## C$_7$H$_8$MnN$_4$O$_3$ (P-1)
r2SCAN+rVV10 results
electrons per atom (filled shells, Mn 3d): 5.2
band centre from the valence band top (filled shells, Mn 3d): -2.29 eV
electrons per atom (filled shells, C 2p): 2.6
band centre from the valence band top (filled shells, C 2p): -5.84 eV
electrons per atom (filled shells, O 2p): 4.8
band centre from the valence band top (filled shells, O 2p): -5.45 eV

## BiSb$_{11}$ (Cm)
r2SCAN+rVV10 results
volume: 31.1 Å³ per atom

## GdRb$_3$Br$_2$Cl$_4$ (C2)
r2SCAN+rVV10 results
formation energy: -2.29 eV per atom

## C$_{11}$H$_{13}$NO$_2$ (C2)
r2SCAN+rVV10 results
mean Bader charge (C): 0.19 e
mean Bader charge (H): 0.13 e
mean Bader charge (O): -1.19 e
mean Bader charge (N): -1.34 e

## Ge$_2$ON$_2$ (Cc)
r2SCAN results
mean Bader basin volume (Ge): 8.5 Å³
mean Bader basin volume (O): 16.6 Å³
mean Bader basin volume (N): 16.3 Å³

## Na$_2$Se$_2$O$_7$ (P-1)
r2SCAN results
electrons per atom (filled shells, Se 4p): 1.5
band centre from the valence band top (filled shells, Se 4p): -5.08 eV
electrons per atom (filled shells, O 2p): 4.9
band centre from the valence band top (filled shells, O 2p): -2.03 eV

## In$_4$ScY$_2$La (R-3m)
r2SCAN results
shear modulus: 20.4 GPa
Young's modulus: 55.0 GPa
Poisson ratio: 0.35
density: 6.38 g/cm³
hydrostatic bulk modulus: 59.4 GPa
universal anisotropy index: 7.1

## V$_3$O$_2$F$_6$ (P-1)
r2SCAN+U results
energy above hull: 25 meV/atom
density: 3.89 g/cm³

## CaTlGeCl$_5$ (C2/c)
r2SCAN+rVV10 results
mean Bader basin volume (Tl): 32.0 Å³
mean Bader basin volume (Ca): 13.4 Å³
mean Bader basin volume (Ge): 18.8 Å³
mean Bader basin volume (Cl): 32.7 Å³

## BaC$_2$O$_2$N$_2$ (R-3c)
r2SCAN results
electron mass (in the ab plane): 3.5 m_e
electron mass (along c): 2.6 m_e

## Cu$_6$YO$_8$ (Fm-3m)
r2SCAN results
elastic constant (C11): 196 GPa
elastic constant (C12): 118 GPa
elastic constant (C44): 50.1 GPa

## Sn$_3$AgSc$_2$ (C2/c), 119Sn Mössbauer spectrum
r2SCAN results
mean isomer shift against CaSnO3 or SnO2: 2.10 mm/s

## CuBr$_2$ (C2/m)
HSE06 results
calculated least direct gap: 2.20 eV

## LuZn3P3 (P63/mmc)
r2SCAN results
field gradient Vzz (Lu): 4.48 ×10²¹ V/m²
field gradient's asymmetry (Lu): 0.00
quadrupole coupling size (Lu): 378 MHz
highest NQR line (Lu): 81.0 MHz

## Ni$_9$NbMg$_2$ (P4/mmm)
r2SCAN results
nearest neighbours (Mg–Ni): 2.54 Å
nearest neighbours (Nb–Ni): 2.54 Å
nearest neighbours (Ni–Ni): 2.54 Å

## Al$_2$AuY$_2$ (P4/mbm)
r2SCAN results
resistivity times mean free path along worst axis: 22.6 ×10⁻¹⁶ Ω m²